DFT (PBEsol) gives HfZrTiN3 (P3m1, #156) (+2% uniaxial strain along [0001]) a volume of 10.9 Å³ per atom.
PET-OMat-S (machine-learned potential) predicts that ordered Ta1.5Nb0.5S5 (P4mm, #99) has a volume of 34.6 Å³ per atom.
DFT (PBEsol) predicts that VPb2 (P6_222, #180) has a volume of 22.0 Å³ per atom.
DFT (PBEsol) gives Ca2CuGe (Amm2) a volume of 24.0 Å³ per atom.